Calculated properties

Formula  Symmetry  System  Method  Work function [eV]
tetragonal Ni$_2$AuIn$_2$ (101)  P4/mbm, No. 127  12.0 Å thick  r2SCAN+rVV10  4.5
monoclinic Y$_6$C$_2$PS$_3$ (010)  C2/m, No. 12  5.6 Å thick  HSE06  2.6
tetragonal Ta$_2$Ni$_3$ (110)  P4/nmm, No. 129  6.6 Å thick  r2SCAN+rVV10  4.8
tetragonal MgPd$_5$Al$_4$ (110)  P4/mmm, No. 123  8.6 Å thick  r²SCAN  4.6
rhombohedral Sc$_2$AsSe (11$\bar{2}$0)  R$\bar{3}$m, No. 166  7.6 Å thick  r²SCAN  3.5
hexagonal Hf$_4$AuSnN$_2$ (11$\bar{2}$0)  P$\bar{6}$m2, No. 187  4.8 Å thick  r2SCAN+SOC  3.6
hexagonal VGaO$_3$ (10$\bar{1}$0)  P6$_3$/mmc, No. 194  5.5 Å thick  GGA-PBEsol  4.4
tetragonal Ru$_2$CoAl$_3$ (100)  P4/nmm, No. 129  10.4 Å thick  r²SCAN  4.8
orthorhombic CaLa$_2$Zn (010)  Immm, No. 71  10.8 Å thick  mBEEF  2.8
Al (aluminium)  -  (0001) film, with a thickness of about 14 Å  GGA-PBEsol  4.1
tetragonal LaAg$_2$Si$_2$ (100)  I4/mmm, No. 139  6.4 Å thick  HSEsol  3.9
cubic ZrAuZn$_2$ (110)  Fm$\bar{3}$m, No. 225  9.0 Å thick  r²SCAN  4.3
Heusler ScPd$_2$In (110)  -  6.9 Å thick  r²SCAN  4.2
ordered Ta$_{0.5}$Nb$_{0.5}$W$_{0.5}$Mo$_{0.5}$  -  (110) film, thickness of about 9 Å, with substitution of the outermost Mo by Cu  HSE06  4.4
cubic Ti$_6$In$_2$O (111)  Fm$\bar{3}$m, No. 225  19.1 Å thick  r²SCAN  4.4
LaIr2GeSi  I4mm  (100) surface, 16.5 Å film  r²SCAN  4.2